DFT results

| Formula | Symmetry | System | Theory | Remark | Result |
|---|---|---|---|---|---|
| PuO | R-3m | neutral Pu interstitial, 28-atom cell | r²SCAN | doubtful | D(E) averaged from about 0.4 eV below to about 0.4 eV above E_F 0.966 states/eV per atom; spin polarization near the Fermi level -4.98 % |
| HfTiAuCu | P4mm | Co replacing Cu (Co_Cu), 25% Co doping | PBEsol | - | D(E) averaged from about 0.4 eV below to about 0.4 eV above E_F 0.707 states/eV per atom |
| 6H-BaFeO₃ | - | Ir replacing Fe (Ir_Fe) (site 1 of 2), 1 out of 6 | LDA | - | D(E) averaged from about 0.4 eV below to about 0.4 eV above E_F 0.451 states/eV per atom; spin polarization near the Fermi level 5.89 %; total spin magnetic moment of the cell 19.13 μB; maximum spin magnetic moment on a single atom 3.527 μB |
| Nb₄Mn₃Fe | Pmmm | neutral Nb-on-Mn antisite defect (Nb_Mn) (site 1 of 2), cell size N_atoms = 32 | PBEsol | - | D(E) averaged from about 0.4 eV below to about 0.4 eV above E_F 0.726 states/eV per atom; spin polarization near the Fermi level 14.41 %; total spin magnetic moment of the cell 1.337 μB; maximum spin magnetic moment on a single atom 0.594 μB |
| CaMg₂La | Fm3̄m | - | HSE06 | - | D(E) averaged from about 0.4 eV below to about 0.4 eV above E_F 0.690 states/eV per atom |
| Ca₂Mg₂₅Sc₁₈Ru₉ | Pm | long dopant–dopant distance | HSE06 | - | D(E) averaged from about 0.4 eV below to about 0.4 eV above E_F 0.341 states/eV per atom |
| VPdNi₆ | P4/mmm | neutral Ni-on-Pd antisite defect (Ni_Pd), cell size N_atoms = 32 | r²SCAN | doubtful | D(E) averaged from about 0.4 eV below to about 0.4 eV above E_F 1.056 states/eV per atom; spin polarization near the Fermi level -47.53 %; total spin magnetic moment of the cell 5.867 μB; maximum spin magnetic moment on a single atom 0.777 μB |
| Re₃SnS₄Te₄ | R3m | Se replacing S (Se_S) (next to 3 Re), 1 out of 16 | r²SCAN+D3(BJ) | - | D(E) averaged from about 0.4 eV below to about 0.4 eV above E_F 0.394 states/eV per atom |
| Ca₂CuAl₃ | P6₃/mmc | - | r²SCAN | - | D(E) averaged from about 0.4 eV below to about 0.4 eV above E_F 0.382 states/eV per atom |
| TiCoPdGa | I4̄m2 | Ge replacing Ga (Ge_Ga), 1 out of 8 | PBEsol | - | D(E) averaged from about 0.4 eV below to about 0.4 eV above E_F 0.673 states/eV per atom |
| MgRuRhSi | F4̄3m | Ga replacing Si (Ga_Si), 1 out of 8 | r²SCAN-L | - | D(E) averaged from about 0.4 eV below to about 0.4 eV above E_F 0.423 states/eV per atom |
| PtGaGe | F4̄3m | neutral Ge-on-Ga antisite defect (Ge_Ga), cell size N_atoms = 24 | PBEsol | - | D(E) averaged from about 0.4 eV below to about 0.4 eV above E_F 0.296 states/eV per atom |
| PdGeTe | P2₁3 | - | HSE06 | - | D(E) averaged from about 0.4 eV below to about 0.4 eV above E_F 0.242 states/eV per atom |
| TiSnSe₂Te₂ | P2/m | - | r²SCAN+D3(BJ) | - | D(E) averaged from about 0.4 eV below to about 0.4 eV above E_F 0.387 states/eV per atom |
| Y2AuZn5 | P21/m | neutral Y-on-Au antisite, 32-atom cell | HSE06 | - | D(E) averaged from about 0.4 eV below to about 0.4 eV above E_F 0.456 states/eV per atom |
| Cu2STe | P4mm | Br substituting for S, 25% Br | rev-vdW-DF2 | - | D(E) averaged from about 0.4 eV below to about 0.4 eV above E_F 0.565 states/eV per atom |
| V₂W₂CN₃ | Fmm2 | - | HSE06 | - | D(E) averaged from about 0.4 eV below to about 0.4 eV above E_F 0.206 states/eV per atom |
| La2AgSi3 | Fmmm | - | r²SCAN+SOC | - | D(E) averaged from about 0.4 eV below to about 0.4 eV above E_F 0.385 states/eV per atom |
| Sr₂Cu₄GaSn₃ | P4̄m2 | neutral Sn vacancy defect (Vac_Sn) (5-fold site), cell size N_atoms = 30 | HSE06 | - | D(E) averaged from about 0.4 eV below to about 0.4 eV above E_F 0.378 states/eV per atom |
| Ba₃GaO₅ | I4/mcm | F replacing O (F_O) (14-fold site), 1 out of 20 | r²SCAN+D3(BJ) | - | D(E) averaged from about 0.4 eV below to about 0.4 eV above E_F 0.947 states/eV per atom |
| Hf₃Zr₂C₂N₃ | C2/m | Ti replacing Hf (Ti_Hf) (next to 3 C and 3 N), 1 out of 9 | r²SCAN | - | D(E) averaged from about 0.4 eV below to about 0.4 eV above E_F 0.224 states/eV per atom |
| Hf3S3Se2Te | P3m1 | Bi substituting for Te, 1 in 4 | optB86b-vdW | - | D(E) averaged from about 0.4 eV below to about 0.4 eV above E_F 0.217 states/eV per atom |
| Ti₂PtPdGa₂ | P6̄m2 | Hg replacing Ga (Hg_Ga) (next to 3 Pd, 2 Pt and 6 Ti), 6.25% Hg doping | r²SCAN | - | D(E) averaged from about 0.4 eV below to about 0.4 eV above E_F 0.623 states/eV per atom |
| YPt2Zn | P4/mmm | neutral Pt-on-Y antisite, 32-atom cell | r²SCAN+SOC | - | D(E) averaged from about 0.4 eV below to about 0.4 eV above E_F 0.298 states/eV per atom |
| Ta₂W₃C₅ | Amm2 | - | PBEsol | - | D(E) averaged from about 0.4 eV below to about 0.4 eV above E_F 0.493 states/eV per atom |
| NiCuSn4 | P4/mmm | - | r²SCAN | - | D(E) averaged from about 0.4 eV below to about 0.4 eV above E_F 0.379 states/eV per atom |
| Fe₂Pt₉Ag | P4/mmm | - | PBEsol | - | D(E) averaged from about 0.4 eV below to about 0.4 eV above E_F 0.929 states/eV per atom; spin polarization near the Fermi level -20.96 %; maximum spin magnetic moment on a single atom 3.265 μB |
| Ca2Ag5Zn2 | P4/mmm | - | N12 | - | D(E) averaged from about 0.4 eV below to about 0.4 eV above E_F 0.395 states/eV per atom |
| Nb₂CrFe₃ | R3̄m | - | PBEsol+SOC | - | D(E) averaged from about 0.4 eV below to about 0.4 eV above E_F 1.343 states/eV per atom |
| Y₆BiAs₂S₃ | P1̄ | - | HSE06 | - | D(E) averaged from about 0.4 eV below to about 0.4 eV above E_F 0.290 states/eV per atom |
| VPt₇Ge₂ | I4/mmm | Ti replacing vanadium (Ti_V), 1 out of 5 | r²SCAN+rVV10 | - | D(E) averaged from about 0.4 eV below to about 0.4 eV above E_F 0.481 states/eV per atom; spin polarization near the Fermi level 26.27 %; total spin magnetic moment of the cell 6.372 μB; maximum spin magnetic moment on a single atom 1.663 μB |
| ZrPd₅As | P4/mmm | neutral As vacancy defect (Vac_As), cell size N_atoms = 28 | TM | - | D(E) averaged from about 0.4 eV below to about 0.4 eV above E_F 0.255 states/eV per atom |